Simulation summary

DFT (PBEsol) gives a neutral O interstitial in rock-salt TaC (Fm-3m) (32-atom cell) a density of states N(E) averaged over approximately EF ± 0.4 eV of 0.294 states/eV per atom.